First-principles data

r²SCAN+rVV10 gives Rb2PbO2 [P-1, #2] a mean Bader basin volume (Rb) of 27.0 Å³, a mean Bader basin volume (Pb) of 33.0 Å³ and a mean Bader basin volume (O) of 17.4 Å³. r²SCAN gives Mg4Ga3 [P-3, #147] a mean Bader basin volume (Mg) of 7.6 Å³ and a mean Bader basin volume (Ga) of 35.3 Å³.